First-principles data

Q: What does ωB97M-V/C-PCM//B3LYP-D4 give for the aqueous cleavage of the Si-O bond of Si(CH2NH2)(OH)2-OSiH3 (a cluster model of a low-k film or a silane's monolayer) by HF with H3O⁺ (3 further explicit waters, etchant at 1 mol/L, its parts already together, associative path) (remark: this method missed its lab check)?
A: The Gibbs energy of the reactant complex relative to the separated reactants (25 °C) is -92.3 kJ/mol, the Gibbs energy of the first transition state relative to the separated reactants (Si-F forms, 25 °C) is -66.1 kJ/mol, the Gibbs energy of the first intermediate relative to the separated reactants (adduct, 25 °C) is -89.7 kJ/mol, the Gibbs energy of the second intermediate relative to the separated reactants (adduct, 25 °C) is -86.2 kJ/mol, the Gibbs energy of the third transition state relative to the separated reactants (Si-O breaks, 25 °C) is -88.2 kJ/mol and the Gibbs energy of the product complex relative to the separated reactants (25 °C) is -109.6 kJ/mol.

Q: What does ωB97M-V/SMD//B3LYP-D4 give for the aqueous cleavage of the Si-O bond of Si(OH)F2-OH by OH⁻ (3 additional explicit water molecules, 1 M etchant, associative mechanism) (remark: this method missed its lab check)?
A: The Gibbs energy of the reactant complex relative to the separated reactants (25 °C) is -36.2 kJ/mol, the Gibbs energy of the first transition state relative to the separated reactants (Si-O forms and H transfer, 25 °C) is 19.0 kJ/mol, the Gibbs energy of the intermediate relative to the separated reactants (adduct, 25 °C) is -56.5 kJ/mol, the Gibbs energy of the second transition state relative to the separated reactants (Si-O breaks and 2 H transfers, 25 °C) is 17.2 kJ/mol and the Gibbs energy of the product complex relative to the separated reactants (25 °C) is -56.6 kJ/mol.

Q: What does r2SCAN-D4/SMD//B3LYP-D4 give for Si–O bond cleavage in the silicon oxynitride cluster model Si(OSiH3)2(NH2)-OSiH3 by HF2⁻ in aqueous solution (3 additional explicit water molecules, 1 M etchant, associative mechanism) (remark: this method missed its lab check)?
A: The Gibbs energy of the reactant complex relative to the separated reactants (25 °C) is 33.5 kJ/mol, the Gibbs energy of the first intermediate relative to the separated reactants (adduct, 25 °C) is -28.4 kJ/mol, the Gibbs energy of the second transition state relative to the separated reactants (Si-F forms, 25 °C) is 2.5 kJ/mol, the Gibbs energy of the second intermediate relative to the separated reactants (adduct, 25 °C) is -45.1 kJ/mol, the Gibbs energy of the third transition state relative to the separated reactants (Si-O breaks, 25 °C) is 21.4 kJ/mol and the Gibbs energy of the product complex relative to the separated reactants (25 °C) is -24.5 kJ/mol.

Task: estimate the PBE0-D3(BJ)/SMD//B3LYP-D4 result for the aqueous cleavage of the Mo-O bond of MoO2(OH)-OMoO2OH (a cluster model of MoO3) by acid hydrolysis with H3O⁺ (3 further explicit waters, etchant at 1 mol/L, hydrolysis) (remark: this method missed its lab check; probably too high, as the hydronium must stay beside the bond; includes the metal's uptake of water; the metal may hold too few waters; forms with a further bridge, which can be much lower, were left out).
Answer: Gibbs energy of the reactant complex relative to the separated reactants (25 °C) 15.1 kJ/mol and Gibbs energy of the product complex relative to the separated reactants (25 °C) 39.9 kJ/mol

Q: What does r2SCAN-D4/SMD//B3LYP-D4 give for the aqueous oxidation of the Si-Si bond of SiH2(OH)-Si(GeH3)3 (a cluster model of SiGe) by peracetic acid (3 further explicit waters, etchant at 1 mol/L, multistep oxidation) (remark: this method missed its lab check)?
A: The Gibbs energy of the reactant complex relative to the separated reactants (25 °C) is 22.2 kJ/mol, the Gibbs energy of the intermediate relative to the separated reactants (adduct, 25 °C) is 60.0 kJ/mol, the Gibbs energy of the second transition state relative to the separated reactants (Si-O forms, Si-Si breaks and O-O breaks, 25 °C) is 43.1 kJ/mol and the Gibbs energy of the product complex relative to the separated reactants (25 °C) is -476.0 kJ/mol.

Q: What does ωB97M-V/C-PCM//B3LYP-D4 give for oxidation by aqueous ClO⁻ of the Ge–Ge bond in germanium modeled as a Ge(GeH3)(OH)2–GeH3 cluster (stepwise oxidative pathway, 1 M etchant, 3 added explicit waters) (remark: this method missed its lab check)?
A: The Gibbs energy of the reactant complex relative to the separated reactants (25 °C) is 14.5 kJ/mol, the Gibbs energy of the first transition state relative to the separated reactants (Ge-O forms, 25 °C) is 35.6 kJ/mol, the Gibbs energy of the intermediate relative to the separated reactants (adduct, 25 °C) is 25.0 kJ/mol, the Gibbs energy of the second transition state relative to the separated reactants (Ge-O forms, Ge-Ge breaks and O-Cl breaks, 25 °C) is 71.7 kJ/mol and the Gibbs energy of the product complex relative to the separated reactants (25 °C) is -357.0 kJ/mol.

Task: estimate the ωB97M-V/C-PCM//B3LYP-D4 result for the aqueous cleavage of the Si-N bond of Si(NH2)3-NHSiH3 (a cluster model of silicon nitride) by water (helped by acetic acid) (3 additional explicit water molecules, 1 M etchant, associative mechanism) (remark: this method missed its lab check).
Answer: Gibbs energy of the reactant complex relative to the separated reactants (25 °C) 18.7 kJ/mol, Gibbs energy of the first transition state relative to the separated reactants (Si-O forms, 25 °C) 46.4 kJ/mol, Gibbs energy of the first intermediate relative to the separated reactants (adduct, 25 °C) 16.4 kJ/mol, Gibbs energy of the second intermediate relative to the separated reactants (adduct, 25 °C) 6.7 kJ/mol, Gibbs energy of the third transition state relative to the separated reactants (H transfer, 25 °C) 25.9 kJ/mol and Gibbs energy of the third intermediate relative to the separated reactants (adduct, 25 °C) -12.1 kJ/mol

Task: estimate the PBE0-D3(BJ)/SMD//B3LYP-D4 result for the aqueous cleavage of the Si-Sn bond of Si(OH)3-SnH3 (a cluster model of SiGeSn) by water (3 further explicit waters, in pure water, associative path) (remark: this method missed its lab check).
Answer: Gibbs energy of the reactant complex relative to the separated reactants (25 °C) 6.2 kJ/mol, Gibbs energy of the first transition state relative to the separated reactants (Si-O forms, 25 °C) 59.8 kJ/mol, Gibbs energy of the first intermediate relative to the separated reactants (adduct, 25 °C) 48.6 kJ/mol, Gibbs energy of the second transition state relative to the separated reactants (Si-Sn breaks, 25 °C) 59.9 kJ/mol, Gibbs energy of the second intermediate relative to the separated reactants (with the bond broken and a new group on the center, 25 °C) 28.1 kJ/mol and Gibbs energy of the third transition state relative to the separated reactants (Si-O forms, 25 °C) 54.8 kJ/mol

Q: What does DLPNO-CCSD(T)/CBS//B3LYP-D4 plus ωB97M-V/SMD solvation give for the aqueous cleavage of the Si-N bond of Si(NH2)3-NHBH2 (a cluster model of SiBN) by OH⁻ (3 further explicit waters, etchant at 1 mol/L, associative path) (remark: this method missed its lab check)?
A: The Gibbs energy of the reactant complex relative to the separated reactants (25 °C) is 31.6 kJ/mol, the Gibbs energy of the first transition state relative to the separated reactants (Si-O forms and H transfer, 25 °C) is 72.0 kJ/mol, the Gibbs energy of the intermediate relative to the separated reactants (adduct, 25 °C) is 27.5 kJ/mol, the Gibbs energy of the second transition state relative to the separated reactants (Si-N breaks and H transfer, 25 °C) is 68.7 kJ/mol and the Gibbs energy of the product complex relative to the separated reactants (25 °C) is -37.9 kJ/mol.

Task: estimate the LC-ωPBE-D3(BJ)/SMD//B3LYP-D4 result for the aqueous cleavage of the Si-P bond of SiH2(OH)-PH2 (a cluster model of phosphorus-doped silicon) by HF (3 further explicit waters, etchant at 1 mol/L, associative path) (remark: this method missed its lab check).
Answer: Gibbs energy of the reactant complex relative to the separated reactants (25 °C) 23.7 kJ/mol, Gibbs energy of the first transition state relative to the separated reactants (Si-F forms and 2 H transfers, 25 °C) 52.4 kJ/mol, Gibbs energy of the intermediate relative to the separated reactants (adduct, 25 °C) 54.2 kJ/mol and Gibbs energy of the product complex relative to the separated reactants (25 °C) -60.4 kJ/mol

Q: What does PBE0-D3(BJ)/SMD//B3LYP-D4 give for the aqueous cleavage of the Si-N bond of Si(NHSiH3)2(OH)-NHSiH3 (a cluster model of silicon nitride) by two HF (3 further explicit waters, etchant at 1 mol/L, its parts already together, associative path) (remark: this method missed its lab check)?
A: The Gibbs energy of the reactant complex relative to the separated reactants (25 °C) is 15.7 kJ/mol, the Gibbs energy of the first transition state relative to the separated reactants (Si-F forms and H transfer, 25 °C) is 49.8 kJ/mol, the Gibbs energy of the intermediate relative to the separated reactants (adduct, 25 °C) is 4.9 kJ/mol, the Gibbs energy of the second transition state relative to the separated reactants (Si-N breaks, 25 °C) is 7.7 kJ/mol and the Gibbs energy of the product complex relative to the separated reactants (25 °C) is -40.5 kJ/mol.

Task: estimate the ωB97M-V/SMD//B3LYP-D4 result for the aqueous cleavage of the Ge-O bond of GeF3-OSiH3 (a cluster model of SiGe's oxide) by HF with H3O⁺ (3 further explicit waters, etchant at 1 mol/L, its parts already together, associative path) (remark: this method missed its lab check).
Answer: Gibbs energy of the reactant complex relative to the separated reactants (25 °C) 41.9 kJ/mol, Gibbs energy of the first intermediate relative to the separated reactants (adduct, 25 °C) -5.1 kJ/mol, Gibbs energy of the second transition state relative to the separated reactants (Ge-O forms and H transfer, 25 °C) 7.1 kJ/mol, Gibbs energy of the second intermediate relative to the separated reactants (adduct, 25 °C) -18.9 kJ/mol, Gibbs energy of the third intermediate relative to the separated reactants (adduct, 25 °C) -26.1 kJ/mol and Gibbs energy of the product complex relative to the separated reactants (25 °C) -18.8 kJ/mol

Q: What does PBE0-D3(BJ)/SMD//B3LYP-D4 give for Ge–O bond cleavage in Ge(OH)3-OSiH3 (a cluster model of SiGe oxide) by HBr in aqueous solution (explicit solvation by 3 extra waters, 1 molar etchant in preassociated form, associative channel) (remark: this method missed its lab check)?
A: The Gibbs energy of the reactant complex relative to the separated reactants (25 °C) is 11.6 kJ/mol, the Gibbs energy of the intermediate relative to the separated reactants (adduct, 25 °C) is 44.7 kJ/mol, the Gibbs energy of the second transition state relative to the separated reactants (Ge-O breaks, 25 °C) is 47.7 kJ/mol and the Gibbs energy of the product complex relative to the separated reactants (25 °C) is 21.1 kJ/mol.

Task: estimate the r2SCAN-D4/SMD//B3LYP-D4 result for the aqueous cleavage of the Si-Ge bond of Si(GeH3)3-GeH3 (a cluster model of SiGe) by HF2⁻ (3 further explicit waters, etchant at 1 mol/L, associative path) (remark: this method missed its lab check).
Answer: Gibbs energy of the reactant complex relative to the separated reactants (25 °C) 29.2 kJ/mol, Gibbs energy of the first transition state relative to the separated reactants (Si-F forms and 2 H transfers, 25 °C) 69.4 kJ/mol, Gibbs energy of the first intermediate relative to the separated reactants (adduct, 25 °C) 65.1 kJ/mol, Gibbs energy of the second transition state relative to the separated reactants (Si-Ge breaks, 25 °C) 104.4 kJ/mol, Gibbs energy of the second intermediate relative to the separated reactants (with the bond broken and a new group on the center, 25 °C) 94.0 kJ/mol and Gibbs energy of the product complex relative to the separated reactants (25 °C) -10.8 kJ/mol

Q: What does r2SCAN-D4/SMD//B3LYP-D4 give for the aqueous oxidation of the In-As bond of In(OH)2(H2O)-AsH2 (a cluster model of InAs) by Cl2 (3 further explicit waters, etchant at 1 mol/L, multistep oxidation) (remark: this method missed its lab check; includes the metal's uptake of water; the metal may hold too few waters)?
A: The Gibbs energy of the reactant complex relative to the separated reactants (25 °C) is 0.2 kJ/mol, the Gibbs energy of the first transition state relative to the separated reactants (In-Cl forms, As-Cl forms and Cl-Cl breaks, 25 °C) is -0.3 kJ/mol, the Gibbs energy of the intermediate relative to the separated reactants (with the bond whole and a new group other than water on the metal after the oxidant has split, 25 °C) is -246.3 kJ/mol, the Gibbs energy of the second transition state relative to the separated reactants (In-As breaks and 3 H transfers, 25 °C) is -239.3 kJ/mol and the Gibbs energy of the product complex relative to the separated reactants (25 °C) is -307.3 kJ/mol.

Q: What does r2SCAN-D4/SMD//B3LYP-D4 give for the aqueous cleavage of the Al-O bond of Al(OH)2(H2O)-OSi(OH)3 (a cluster model of a silicate of Al) by H2PO4⁻ (3 further explicit waters, etchant at 1 mol/L, a path on which the metal first binds the new group) (remark: this method missed its lab check; includes the metal's uptake of water; the metal may hold too few waters; forms with a further bridge, which can be much lower, were left out)?
A: The Gibbs energy of the reactant complex relative to the separated reactants (25 °C) is -40.3 kJ/mol, the Gibbs energy of the first transition state relative to the separated reactants (Al-O forms and H transfer, 25 °C) is -13.9 kJ/mol, the Gibbs energy of the first intermediate relative to the separated reactants (with the bond whole and a new group other than water on the metal, 25 °C) is -69.0 kJ/mol, the Gibbs energy of the second intermediate relative to the separated reactants (with the bond whole and a new group other than water on the metal, 25 °C) is -33.8 kJ/mol, the Gibbs energy of the third transition state relative to the separated reactants (Al-O breaks, 25 °C) is -25.0 kJ/mol and the Gibbs energy of the product complex relative to the separated reactants (25 °C) is -51.8 kJ/mol.

Task: estimate the PBE0-D3(BJ)/SMD//B3LYP-D4 result for the aqueous-phase reaction of two molecules of HF with the Si model cluster Si(OH)3-SiH3 that breaks the Si–Si bond (explicit solvation by 3 extra waters, 1 molar etchant in preassociated form, associative channel) (remark: this method missed its lab check).
Answer: Gibbs energy of the reactant complex relative to the separated reactants (25 °C) 18.7 kJ/mol, Gibbs energy of the first transition state relative to the separated reactants (Si-F forms, 25 °C) 62.4 kJ/mol, Gibbs energy of the intermediate relative to the separated reactants (adduct, 25 °C) 34.3 kJ/mol, Gibbs energy of the second transition state relative to the separated reactants (Si-Si breaks and H transfer, 25 °C) 81.7 kJ/mol and Gibbs energy of the product complex relative to the separated reactants (25 °C) -91.9 kJ/mol

Q: What does ωB97M-V/C-PCM//B3LYP-D4 give for the oxidation of the Si-Si linkage in Si(OH)3-SiH3 (a molecular model of silicon) in aqueous media with H2O2 as the oxidant (stepwise oxidative pathway, 1 M etchant, 2 added explicit waters) (remark: this method missed its lab check)?
A: The Gibbs energy of the reactant complex relative to the separated reactants (25 °C) is 15.9 kJ/mol, the Gibbs energy of the first intermediate relative to the separated reactants (adduct, 25 °C) is 86.8 kJ/mol, the Gibbs energy of the second intermediate relative to the separated reactants (adduct, 25 °C) is 54.8 kJ/mol, the Gibbs energy of the third transition state relative to the separated reactants (Si-O forms, Si-Si breaks, O-O breaks and H transfer, 25 °C) is 91.8 kJ/mol and the Gibbs energy of the product complex relative to the separated reactants (25 °C) is -543.3 kJ/mol.

Q: What does ωB97M-V/C-PCM//B3LYP-D4 give for the GeHF2-GeH3 + CH3COOOH reaction (aqueous Ge-Ge oxidation, cluster model of Ge) (stepwise oxidative pathway, 1 M etchant, 3 added explicit waters) (remark: this method missed its lab check)?
A: The Gibbs energy of the reactant complex relative to the separated reactants (25 °C) is 21.5 kJ/mol, the Gibbs energy of the intermediate relative to the separated reactants (adduct, 25 °C) is 45.8 kJ/mol, the Gibbs energy of the second transition state relative to the separated reactants (2 Ge-O bonds form, Ge-Ge breaks and O-O breaks, 25 °C) is 126.8 kJ/mol and the Gibbs energy of the product complex relative to the separated reactants (25 °C) is -364.9 kJ/mol.

Q: What does DLPNO-CCSD(T)/CBS//B3LYP-D4 plus ωB97M-V/SMD solvation give for Ge-Si bond breaking by F⁻(aq) in SiGe modeled as a GeHF2-SiH3 cluster (3 additional explicit water molecules, 1 M etchant, associative mechanism) (remark: this method missed its lab check)?
A: The Gibbs energy of the reactant complex relative to the separated reactants (25 °C) is 44.5 kJ/mol, the Gibbs energy of the first intermediate relative to the separated reactants (adduct, 25 °C) is 17.2 kJ/mol, the Gibbs energy of the second transition state relative to the separated reactants (Ge-O forms, 25 °C) is 80.1 kJ/mol, the Gibbs energy of the second intermediate relative to the separated reactants (adduct, 25 °C) is 79.3 kJ/mol, the Gibbs energy of the third transition state relative to the separated reactants (Ge-Si breaks, 25 °C) is 168.2 kJ/mol and the Gibbs energy of the third intermediate relative to the separated reactants (with the bond broken and a new group on the center, 25 °C) is 148.4 kJ/mol.

Task: estimate the r2SCAN-D4/SMD//B3LYP-D4 result for the aqueous cleavage of the Si-O bond of SiF2-O in the ring SiF2O(SiH2O)2 (a cluster model of strained SiO2) by F⁻ (3 further explicit waters, etchant at 1 mol/L, associative path) (remark: this method missed its lab check).
Answer: Gibbs energy of the reactant complex relative to the separated reactants (25 °C) 8.8 kJ/mol, Gibbs energy of the first intermediate relative to the separated reactants (adduct, 25 °C) -6.5 kJ/mol, Gibbs energy of the second transition state relative to the separated reactants (Si-O forms, 25 °C) 4.5 kJ/mol, Gibbs energy of the second intermediate relative to the separated reactants (adduct, 25 °C) -12.6 kJ/mol, Gibbs energy of the third transition state relative to the separated reactants (Si-O breaks and 3 H transfers, 25 °C) 13.4 kJ/mol and Gibbs energy of the product complex relative to the separated reactants (25 °C) -32.4 kJ/mol

Task: estimate the PBE0-D3(BJ)/SMD//B3LYP-D4 result for Si(SiH3)F2-SiH3 + HF2⁻ + NH4⁺ (aqueous Si–Si cleavage, Si cluster model) (explicit solvation by 3 extra waters, 1 molar etchant in preassociated form, associative channel) (remark: this method missed its lab check).
Answer: Gibbs energy of the reactant complex relative to the separated reactants (25 °C) 27.3 kJ/mol, Gibbs energy of the first transition state relative to the separated reactants (Si-F forms, 25 °C) 27.2 kJ/mol, Gibbs energy of the first intermediate relative to the separated reactants (adduct, 25 °C) 4.3 kJ/mol, Gibbs energy of the second intermediate relative to the separated reactants (with the bond broken and a new group on the center, 25 °C) 64.5 kJ/mol, Gibbs energy of the third intermediate relative to the separated reactants (with the bond broken and a new group on the center, 25 °C) 43.2 kJ/mol and Gibbs energy of the product complex relative to the separated reactants (25 °C) -104.8 kJ/mol

Task: estimate the ωB97M-V/SMD//B3LYP-D4 result for In–N bond oxidation in In(OH)2(H2O)-NH2 (InN cluster model) by aqueous H2O2 (stepwise oxidative pathway, 1 M etchant, 3 added explicit waters) (remark: this method missed its lab check; includes the metal's uptake of water; the metal may hold too few waters).
Answer: Gibbs energy of the reactant complex relative to the separated reactants (25 °C) -7.4 kJ/mol, Gibbs energy of the first transition state relative to the separated reactants (In-O forms, 25 °C) 31.7 kJ/mol, Gibbs energy of the intermediate relative to the separated reactants (with the bond whole and a new group other than water on the metal, 25 °C) -7.9 kJ/mol and Gibbs energy of the product complex relative to the separated reactants (25 °C) -83.4 kJ/mol

Task: estimate the PBE0-D3(BJ)/SMD//B3LYP-D4 result for the aqueous cleavage of the B-O bond of B(OH)2-OB(OH)2 (a cluster model of B2O3) by F⁻ (3 further explicit waters, etchant at 1 mol/L, associative path) (remark: this method missed its lab check).
Answer: Gibbs energy of the reactant complex relative to the separated reactants (25 °C) 8.7 kJ/mol, Gibbs energy of the first transition state relative to the separated reactants (B-F forms, 25 °C) 36.1 kJ/mol, Gibbs energy of the intermediate relative to the separated reactants (adduct, 25 °C) 6.8 kJ/mol, Gibbs energy of the second transition state relative to the separated reactants (B-O breaks, 25 °C) 69.2 kJ/mol and Gibbs energy of the product complex relative to the separated reactants (25 °C) 6.0 kJ/mol

Task: estimate the ωB97M-V/SMD//B3LYP-D4 result for the aqueous oxidation of the Si-Ge bond of SiH2(OH)-Ge(GeH3)3 (a cluster model of SiGe) by HO2⁻ (3 further explicit waters, etchant at 1 mol/L, multistep oxidation) (remark: this method missed its lab check).
Answer: Gibbs energy of the reactant complex relative to the separated reactants (25 °C) -7.0 kJ/mol, Gibbs energy of the first transition state relative to the separated reactants (Si-O forms, 25 °C) 20.2 kJ/mol, Gibbs energy of the intermediate relative to the separated reactants (adduct, 25 °C) -7.0 kJ/mol, Gibbs energy of the second transition state relative to the separated reactants (Ge-O forms, Si-Ge breaks, O-O breaks and H transfer, 25 °C) 12.1 kJ/mol and Gibbs energy of the product complex relative to the separated reactants (25 °C) -445.8 kJ/mol

Q: What does PBE0-D3(BJ)/SMD//B3LYP-D4 give for wet-chemical Si-H bond oxidation by aqueous H2O2 in a SiH(GeH3)F-H cluster representing SiGe (stepwise oxidative pathway, 1 M etchant, 3 added explicit waters) (remark: this method missed its lab check)?
A: The Gibbs energy of the reactant complex relative to the separated reactants (25 °C) is 24.2 kJ/mol, the Gibbs energy of the intermediate relative to the separated reactants (adduct, 25 °C) is 35.8 kJ/mol, the Gibbs energy of the second transition state relative to the separated reactants (H-O forms, Si-H breaks and O-O breaks, 25 °C) is 90.8 kJ/mol and the Gibbs energy of the product complex relative to the separated reactants (25 °C) is -424.2 kJ/mol.

Q: What does ωB97M-V/C-PCM//B3LYP-D4 give for rupture of the silicon–oxygen bond of the low-k organosilicate model compound Si(CH3)(OH)2-OSi(OH)3 by the HF2⁻ anion in an aqueous medium (3 additional explicit water molecules, 1 M etchant, associative mechanism) (remark: this method missed its lab check)?
A: The Gibbs energy of the reactant complex relative to the separated reactants (25 °C) is 6.7 kJ/mol, the Gibbs energy of the first transition state relative to the separated reactants (Si-F forms and H transfer, 25 °C) is 47.9 kJ/mol, the Gibbs energy of the first intermediate relative to the separated reactants (adduct, 25 °C) is 47.3 kJ/mol, the Gibbs energy of the second intermediate relative to the separated reactants (adduct, 25 °C) is 39.3 kJ/mol, the Gibbs energy of the third transition state relative to the separated reactants (Si-O breaks, 25 °C) is 43.0 kJ/mol and the Gibbs energy of the product complex relative to the separated reactants (25 °C) is 4.9 kJ/mol.

Q: What does ωB97M-V/SMD//B3LYP-D4 give for aqueous-phase H2O2 oxidation of the Ge-H bond in the GeH(GeH3)2-H cluster model of Ge (microsolvated by 3 additional waters, 1 mol/L etchant, concerted oxidation) (remark: this method missed its lab check)?
A: The Gibbs energy of the reactant complex relative to the separated reactants (25 °C) is 27.7 kJ/mol and the Gibbs energy of the product complex relative to the separated reactants (25 °C) is -336.5 kJ/mol.

Task: estimate the r2SCAN-D4/SMD//B3LYP-D4 result for the aqueous cleavage of the Si-Si bond of SiH3-SiH3 (a cluster model of silicon) by HO2⁻ (keeping its O-O bond) (3 further explicit waters, etchant at 1 mol/L, associative path) (remark: this method missed its lab check).
Answer: Gibbs energy of the reactant complex relative to the separated reactants (25 °C) 25.7 kJ/mol, Gibbs energy of the first transition state relative to the separated reactants (Si-O forms, 25 °C) 28.4 kJ/mol, Gibbs energy of the first intermediate relative to the separated reactants (adduct, 25 °C) 19.2 kJ/mol, Gibbs energy of the second intermediate relative to the separated reactants (with the bond broken and a new group on the center, 25 °C) 46.0 kJ/mol, Gibbs energy of the third transition state relative to the separated reactants (2 H transfers, 25 °C) 52.8 kJ/mol and Gibbs energy of the product complex relative to the separated reactants (25 °C) -58.1 kJ/mol

Q: What does LC-ωPBE-D3(BJ)/SMD//B3LYP-D4 give for the aqueous cleavage of the Ga-O bond of Ga(OH)2(H2O)-OZn(OH)(H2O)2 (a cluster model of an oxide of In, Ga, Zn or Sn, such as IGZO or ITO) by water (3 further explicit waters, in pure water, hydrolysis) (remark: this method missed its lab check; includes the metal's uptake of water; the metal may hold too few waters; forms with a further bridge, which can be much lower, were left out)?
A: The Gibbs energy of the reactant complex relative to the separated reactants (25 °C) is -2.2 kJ/mol, the Gibbs energy of the transition state relative to the separated reactants (Ga-O breaks, 25 °C) is 45.2 kJ/mol and the Gibbs energy of the product complex relative to the separated reactants (25 °C) is -0.1 kJ/mol.

Q: What does PBE0-D3(BJ)/SMD//B3LYP-D4 give for the aqueous-phase reaction of HF2⁻ with Si(SiH3)3-SiH3 (Si cluster model) that breaks the Si-Si bond (3 additional explicit water molecules, 1 M etchant, associative mechanism) (remark: this method missed its lab check)?
A: The Gibbs energy of the reactant complex relative to the separated reactants (25 °C) is 32.0 kJ/mol, the Gibbs energy of the first transition state relative to the separated reactants (Si-F forms and 2 H transfers, 25 °C) is 80.0 kJ/mol, the Gibbs energy of the intermediate relative to the separated reactants (adduct, 25 °C) is 77.2 kJ/mol, the Gibbs energy of the second transition state relative to the separated reactants (Si-Si breaks and H transfer, 25 °C) is 144.8 kJ/mol and the Gibbs energy of the product complex relative to the separated reactants (25 °C) is 6.9 kJ/mol.

Q: What does PBE0-D3(BJ)/SMD//B3LYP-D4 give for aqueous-phase scission of the germanium–sulfur bond in GeH2(OH)-SGeH3 (a molecular model for GeS2) by the OH⁻ ion (3 additional explicit water molecules, 1 M etchant, associative mechanism) (remark: this method missed its lab check)?
A: The Gibbs energy of the reactant complex relative to the separated reactants (25 °C) is 3.1 kJ/mol, the Gibbs energy of the first transition state relative to the separated reactants (Ge-O forms and H transfer, 25 °C) is 40.2 kJ/mol, the Gibbs energy of the intermediate relative to the separated reactants (adduct, 25 °C) is 14.6 kJ/mol and the Gibbs energy of the product complex relative to the separated reactants (25 °C) is -7.9 kJ/mol.